## baddeleyite (ZrO₂), Nb-Sr pair (Nb_Zr–Sr_Zr), charge -2, spin 1/2, about C1 symmetry, nucleus: Zr with 7 O at 2.06 to 2.27 Å, 3.41 Å from the atom with the most spin
hybrid DFT (HSE06) results
remark: hardly checked against measurements for such a metal; the isotropic part is numerically unsure by about 3 MHz; the isotropic part lacks core polarization
isotropic component of the ⁹¹Zr hyperfine tensor: -9.63 MHz